First-principles data

| Compound | Space group | Case | Theory | Remark | Result |
|---|---|---|---|---|---|
| hexagonal MoReS<sub>4</sub> | P-6m2 | - | GGA-PBE | - | density of states within about 0.2 eV of the Fermi level 0.554 states/eV per atom; spin polarisation near the Fermi level 14.71 %; largest spin moment on one atom 0.323 μB |
| ZrTiSi2 | Pmc21 | +2.4% biaxial strain in the (001) plane | DFT-LDA | - | density of states within about 0.2 eV of the Fermi level 0.310 states/eV per atom |
| monoclinic CeHf<sub>3</sub>Si<sub>4</sub> | Pm | +0.5% axial strain in the [100] direction | GGA-PBEsol | doubtful | density of states within about 0.2 eV of the Fermi level 0.664 states/eV per atom |
| rhombohedral AuIn | R-3m | - | GGA-PBE | doubtful: it relaxed to a cell whose proportions differ from the given one's by over 8% | density of states within about 0.2 eV of the Fermi level 0.349 states/eV per atom; mean Fermi velocity 12.69 10⁵ m/s |
| orthorhombic PdPb<sub>4</sub> | Ccce | +0.5% axial strain in the [010] direction | GGA-PBE | doubtful | density of states within about 0.2 eV of the Fermi level 0.479 states/eV per atom |
| tetragonal PbZnSe<sub>2</sub> | I4/mcm | at the lattice parameters of PbZnTe<sub>2</sub> | DFT-LDA | doubtful | density of states within about 0.2 eV of the Fermi level 0.077 states/eV per atom |
| monoclinic FeMoSi<sub>2</sub> | P2<sub>1</sub> | shear strain of +1.5% between the [010] and [100] directions | GGA-PBE | - | density of states within about 0.2 eV of the Fermi level 0.756 states/eV per atom; spin polarisation near the Fermi level 0.49 %; largest spin moment on one atom 0.653 μB |
| GeSc2Se2Te2 | R3m | +1% biaxial strain in the (0001) plane | r²SCAN | - | density of states within about 0.2 eV of the Fermi level 0.205 states/eV per atom |
| trigonal TlGaPAs | P3m1 | +1% axial strain in the [0001] direction | GGA-PBE | doubtful | density of states within about 0.2 eV of the Fermi level 0.042 states/eV per atom |
| tetragonal CuAgCl<sub>2</sub> | P4/mmm | - | GGA-PBE | - | density of states within about 0.2 eV of the Fermi level 0.082 states/eV per atom; shear modulus (Hill average) 5.33 GPa; Young's modulus (Hill average) 15.40 GPa; elastic constant C11 54.32 GPa; elastic constant C12 42.57 GPa; elastic constant C13 44.41 GPa |
| hexagonal Ru<sub>9</sub>Pt | P-6m2 | - | LDA (VWN) | - | density of states within about 0.2 eV of the Fermi level 0.868 states/eV per atom |
| HfTiMo2C4 | C2/m | - | LDA (VWN) | - | density of states within about 0.2 eV of the Fermi level 0.336 states/eV per atom |
| hexagonal ZnSiN<sub>2</sub> | P-6m2 | - | DFT-LDA | - | density of states within about 0.2 eV of the Fermi level 0.269 states/eV per atom; mean Fermi velocity 5.283 10⁵ m/s |
| rock-salt ZrC | Fm-3m | - | WC | - | density of states within about 0.2 eV of the Fermi level 0.153 states/eV per atom; mean Fermi velocity 5.568 10⁵ m/s |
| orthorhombic OsB2 | Pmmn | - | GGA-PBEsol | - | density of states within about 0.2 eV of the Fermi level 0.203 states/eV per atom |
| hexagonal TaSiC<sub>2</sub> | P6<sub>3</sub>mc | - | GGA-PBE | - | density of states within about 0.2 eV of the Fermi level 0.368 states/eV per atom |
| Co9Ag | Amm2 | - | r²SCAN+rVV10 | - | density of states within about 0.2 eV of the Fermi level 0.724 states/eV per atom; spin polarisation near the Fermi level -66.03 %; largest spin moment on one atom 1.989 μB |
| cubic GaAlO<sub>3</sub> | Pm-3m | - | GGA-PBEsol | - | density of states within about 0.2 eV of the Fermi level 0.421 states/eV per atom |
| tetragonal SnTiO<sub>2</sub>S | P4/mmm | - | DFT-LDA | - | density of states within about 0.2 eV of the Fermi level 0.099 states/eV per atom |
| orthorhombic SnAsGe<sub>2</sub> | Pmm2 | under 2 GPa pressure | GGA-PBEsol | doubtful | density of states within about 0.2 eV of the Fermi level 0.383 states/eV per atom |
| B32 LiCd | - | - | r²SCAN | - | density of states within about 0.2 eV of the Fermi level 0.315 states/eV per atom; mean Fermi velocity 10.81 10⁵ m/s |
| orthorhombic PtNiSi<sub>2</sub> | Pmn2<sub>1</sub> | (010) biaxial strain, ε<sub>∥</sub> = +4.5%, ε<sub>⊥</sub> = 0 | DFT-LDA | - | density of states within about 0.2 eV of the Fermi level 0.366 states/eV per atom |
| monoclinic CuZn<sub>3</sub>O<sub>4</sub> | C2/m | (001) biaxial strain, ε<sub>∥</sub> = -1.5%, ε<sub>⊥</sub> = 0 | DFT-LDA | - | density of states within about 0.2 eV of the Fermi level 0.194 states/eV per atom; spin polarisation near the Fermi level -1.64 %; largest spin moment on one atom 0.478 μB; mean in-plane stress, positive in tension -7.528 GPa |
| hexagonal TiCu | P-6m2 | under 1.5 GPa pressure | r²SCAN | - | density of states within about 0.2 eV of the Fermi level 1.078 states/eV per atom; mean Fermi velocity 2.954 10⁵ m/s |
| cubic In | Fm-3m | - | GGA-PBE | - | density of states within about 0.2 eV of the Fermi level 0.439 states/eV per atom; mean Fermi velocity 14.47 10⁵ m/s |
| hcp Ag | P6<sub>3</sub>/mmc | (0001)-plane biaxial strain: -3% | revPBE+D3(BJ) | - | density of states within about 0.2 eV of the Fermi level 0.277 states/eV per atom; mean Fermi velocity 13.67 10⁵ m/s; mean in-plane stress, positive in tension -7.707 GPa |
| orthorhombic NbCrCSi | Pmm2 | - | r²SCAN | - | density of states within about 0.2 eV of the Fermi level 0.644 states/eV per atom; mean Fermi velocity 2.394 10⁵ m/s |
| tetragonal NiAl<sub>2</sub> | I4/mmm | (001)-plane biaxial strain: +1% | WC | - | density of states within about 0.2 eV of the Fermi level 0.253 states/eV per atom; mean Fermi velocity 8.301 10⁵ m/s |
| tetragonal ZrNb<sub>2</sub>CN<sub>2</sub> | I4/mmm | (110)-plane biaxial strain: -1.5% | GGA-PBEsol | - | density of states within about 0.2 eV of the Fermi level 0.391 states/eV per atom; energy relative to the unstrained cell 12.18 meV/atom; mean in-plane stress, positive in tension -12.04 GPa |
| rock-salt ScN | Fm-3m | on the lattice of HfN | rev-vdW-DF2 | - | density of states within about 0.2 eV of the Fermi level 0.022 states/eV per atom; shear modulus (Hill average) 157.6 GPa; Young's modulus (Hill average) 372.9 GPa; elastic constant C11 391.0 GPa; elastic constant C12 98.51 GPa; elastic constant C44 165.7 GPa |
| rhombohedral WReS<sub>2</sub>Se<sub>2</sub> | R3m | - | PBE+D3(BJ) | - | density of states within about 0.2 eV of the Fermi level 0.528 states/eV per atom |
| hexagonal In<sub>2</sub>Bi | P6/mmm | - | GGA-PBEsol | doubtful | density of states within about 0.2 eV of the Fermi level 0.413 states/eV per atom |